## rutile SnO2 (space group P42/mnm), Ga on Sn's site next to Ta on Sn's site, charge +1, spin 1/2, about Cs symmetry, nucleus: Sn with 6 O at 2.06 to 2.07 Å, 4.66 Å from the atom with the most spin
r2SCAN on HSE06 geometries results
remark: the isotropic part lacks core polarization
isotropic ¹¹⁹Sn hyperfine coupling a: 22.1 MHz
axial ¹¹⁹Sn hyperfine coupling b (A∥ = a + 2b): 0.49 MHz